Simulation summary

With transition-state theory on r2SCAN+rVV10, we obtain for the reaction CoCp2 → C10H9Co* + H* (by C-H scission, and then H2O leaves to the gas, taking the surface's OH with it; CoCp2 = bis(cyclopentadienyl)cobalt) on disordered RuO2 layer on Ru(0001), with 3.8 OH per nm² (a model of ruthenium's native oxide) (1.57 nm² cell, gas at 10 Pa) (remark: this method missed its lab check on sticking probabilities; an upper limit; crowded by its periodic images; one patch of a glass that a learned potential made; the adsorbed molecule is an ion) a log10 of the net rate per site in s⁻¹, ignoring competing reactions (150 °C) of -2.3, a log10 of the net rate per site in s⁻¹, ignoring competing reactions (250 °C) of 0.4, a log10 of the net rate per site in s⁻¹, ignoring competing reactions (350 °C) of 2.3 and a log10 of the net rate per site in s⁻¹, ignoring competing reactions (450 °C) of 3.4. With HSE06-D3(BJ)//r2SCAN+rVV10, we obtain for tris(methylcyclopentadienyl)yttrium adsorbed on a full inhibitor layer of (dimethylamino)trimethylsilane (bound by SiMe3(NMe2) + H* → SiC3H9* + C2H7N; 2.8 per nm²) on a-SiO2 with an OH site density of 4.1 sites/nm² (1.45 nm² cell) (remark: not checked against measurements; one patch of a glass that a learned potential made; the slab has a lower form) a molecular adsorption energy (negative if bound) of -0.81 eV. With r2SCAN+rVV10, we obtain for the reaction Ru(C6H6)(chd) → C12H13Ru* + H* (by C-H scission; Ru(C6H6)(chd) = (benzene)(1,3-cyclohexadiene)ruthenium) on bare Cu(111) (0.88 nm² cell) a C-H distance at the transition state (a bond that the reaction breaks) of 1.78 Å, a lower bound on the transition state's imaginary frequency of 784 cm-1 and a zero-point correction to the transition-state energy (relative to the separated reactants) of -0.24 eV. Calculations on the reaction Ru(EtCp)2 → C14H17Ru* + H* (by C-H scission, on the surface's metal atoms; Ru(EtCp)2 = bis(ethylcyclopentadienyl)ruthenium) at a full inhibitor layer of (dimethylamino)trimethylsilane (bound by SiMe3(NMe2) → SiC3H9* + C2H6N*; 1.1 per nm²), less one molecule per cell, on O-precovered Ru(0001) (θ = 0.25 ML, hcp hollows, 2×2 structure) (1.76 nm² cell, gas at 10 Pa) with transition-state theory on rev-vdW-DF2//r2SCAN+rVV10 (remark: not checked against measurements; assumes that the H is carried off; with estimated vibrations) yield a log10 of the net rate per site in s⁻¹, ignoring competing reactions (150 °C) of 4.2, a log10 of the net rate per site in s⁻¹, ignoring competing reactions (250 °C) of 4.1 and a log10 of the net rate per site in s⁻¹, ignoring competing reactions (350 °C) of 4.1.